Simulation summary

## Si dangling bond (backed by three C) with B in place of the Si near the interface of nitrided SiO2 on the polar faces of 4H-SiC, 0.7 Å deep on the 4H-SiC side of interface 1, nitrided SiO2/Si-face 4H-SiC(0001)
TASK results
remark: one site in one model; one charge is only metastable; the same calculation in HSE06 missed its lab check
(0/-1) charge transition level above the VBM of 4H-SiC: 3.05 eV
(-1/-2) charge transition level above the VBM of 4H-SiC: 3.50 eV